crystal, symmetry, case, theory, remark, result
alpha-quartz SiO2, P3221, "Zr on Si's site, charge -1, spin 1/2, about C2 symmetry, nucleus: O with 1 Si at 1.58 Å and 1 Zr at 2.02 Å, 2.02 Å from the atom with the most spin, mean of 2 alike", r2SCAN on HSE06 geometries, "a lower, rearranged state exists; in a test radical the isotropic part was over 25% off the all-electron value", isotropic ¹⁷O hyperfine coupling a -4.46 MHz; axial ¹⁷O hyperfine coupling b (A∥ = a + 2b) -4.29 MHz
monoclinic hafnia, "P21/c, no. 14", "W_Hf defect, charge 0, spin 1, about C1 symmetry, nucleus: O with 1 W at 2.02 Å and 2 Hf at 2.06 to 2.15 Å, 2.02 Å from the atom with the most spin", DD-PBE0 on HSE06 geometries, -, isotropic ¹⁷O hyperfine coupling a -0.51 MHz; axial ¹⁷O hyperfine coupling b (A∥ = a + 2b) -2.27 MHz; quadrupole coupling eQVzz/h of ¹⁷O -2.31 MHz; net spin on the atom (in its Voronoi cell) 0.058 electrons